Simulation summary

(110) SrTl surface (Pm-3m), slab thickness = 8.5 Å
functional: GGA-PBEsol
computed band-gap energy: 0.00 eV

(11-20) Zr2BTe surface (P63/mmc), slab thickness = 9.0 Å
functional: GGA-PBEsol
computed band-gap energy: 0.00 eV

SnSi3 (P1)
functional: SCAN0
computed band-gap energy: 1.92 eV

(001) Sc2Ge surface (P4/nmm), slab thickness = 14.8 Å
functional: HSE
computed band-gap energy: 0.00 eV